Computed values

* silanol-terminated SiO2(101) in the α-cristobalite structure, α_OH = 4.9 OH/nm² (single silanols only), reaction O-Zr(C5H5)(NMe2)2* → O-Zr(C5H5)(NMeCH2)* + HNMe2 (hydrogen transfer between ligands; following O-H* + ZrCp(NMe2)3 → O-Zr(C5H5)(NMe2)2* + HNMe2; the grafted Zr is bonded to one O of the surface), lateral cell area of 1.63 nm²: r2SCAN+rVV10 (remark: not checked against measurements) barrier height 1.49 eV, E_a,rev (from adsorbed products) 0.84 eV